First-principles data

Crystal  Space group  System  Theory  Result
A15 V3Au  -  Au-site Co, 1 in 8  r2SCAN  unit-cell edge length a 4.814 Å; mean distance between the dopant and its 12 nearest neighbours 2.598 Å; change in cell volume per atom -1.595 %
In2AlN2As  Imm2  In-site Ge, 1 in 10  r2SCAN  unit-cell edge length a 3.691 Å; length of lattice vector b 10.56 Å; length of lattice vector c 5.235 Å; mean distance between the dopant and its 3 nearest neighbours 1.947 Å; change in cell volume per atom -1.244 %
Sr3TaAl2O9  P-3m1  -  r2SCAN  unit-cell edge length a 5.456 Å; length of lattice vector c 6.719 Å
IrPt3  Pm-3m  -  r2SCAN  unit-cell edge length a 3.915 Å
Al5P2As3  C2  -  HSE06  unit-cell edge length a 12.51 Å; length of lattice vector b 5.598 Å; length of lattice vector c 8.849 Å; theoretical density 3.193 g/cm^3; average nearest-neighbor distance ⟨d_NN⟩ 2.401 Å; β (conventional cell) 135.0 degrees
Ta2W5MoN8  P1  -  r2SCAN  unit-cell edge length a 2.877 Å; length of lattice vector b 6.425 Å; length of lattice vector c 9.567 Å
LuCo2Ge2  I4/mmm  Lu-site Ta, 1 in 5  r2SCAN  unit-cell edge length a 3.836 Å; length of lattice vector c 9.976 Å; mean distance between the dopant and its 16 nearest neighbours 3.050 Å; change in cell volume per atom -2.286 %
ReAgF6  R-3  Re-site Fe, 1 in 4  r2SCAN  unit-cell edge length a 5.208 Å; length of lattice vector c 15.10 Å; mean distance between the dopant and its 6 nearest neighbours 1.905 Å; change in cell volume per atom -2.176 %
zinc-blende ZnS  -  Zn-site Rh, 3.7% Rh  HSE06  unit-cell edge length a 5.430 Å; mean distance between the dopant and its 4 nearest neighbours 2.390 Å; change in cell volume per atom 0.276 %
Mg2CdZnS4  I-42m  -  r2SCAN  unit-cell edge length a 5.671 Å; length of lattice vector c 11.18 Å
HfVSi2O7  C2  O-site F (site 1 of 4), 1 in 21  r2SCAN  unit-cell edge length a 6.303 Å; length of lattice vector b 8.509 Å; length of lattice vector c 4.848 Å; mean distance between the dopant and its 2 nearest neighbours 1.835 Å; change in cell volume per atom -0.161 %
InCdGaF6  P312  F-site O, 1 in 18  r2SCAN  unit-cell edge length a 5.570 Å; length of lattice vector c 5.402 Å; average distance from the impurity site to its closest neighbour 1.878 Å; change in cell volume per atom -4.921 %